| compound | case | method | remark | length of the Si–B bond to the leaving group [angstrom] | imaginary frequency magnitude [cm-1] |
|---|---|---|---|---|---|
| second transition state in the aqueous cleavage of the Si-B bond of SiF3-BH3⁻ (a cluster model of boron-doped silicon) by HF2⁻ | 3 further explicit waters, etchant at 1 mol/L, associative path; at this point: H transfer | B3LYP-D4/C-PCM | continuum solvation is poor at so high a charge | 2.021 | 974 |